According to LDA, Pt3Fe in #123 has a net magnetic moment of 0.00 μB per atom. Measurements on Pt3Fe (disordered fcc, Fm-3m) find a saturation moment per atom of 1 μB (disordered by cold working, low temperature).

At the r²SCAN level, Ga2Ni3Ge in #164 shows a computed band gap of 0.00 eV.